First-principles data

- h-boron nitride, N-C pair (N$_{B}$–C$_{B}$), at the measured lattice, charge 0, C1 symmetry, atom: the defect's N, with 2 N as neighbours: r2SCAN single-atom (Einstein) wavenumber (stiffest axis, with all other atoms held) 786 cm-1, single-atom (Einstein) wavenumber (middle axis, with all other atoms held) 766 cm-1, single-atom (Einstein) wavenumber (softest axis, with all other atoms held) 449 cm-1
- HfO2 (Pca21), F on O's site next to interstitial H, charge -2, at a 3-fold site of O, C1 symmetry, atom: the defect's F, with 1 H, 3 Hf and 5 O as neighbours: r2SCAN single-atom (Einstein) wavenumber (stiffest axis, with all other atoms held) 412 cm-1, single-atom (Einstein) wavenumber (middle axis, with all other atoms held) 352 cm-1, single-atom (Einstein) wavenumber (softest axis, with all other atoms held) 275 cm-1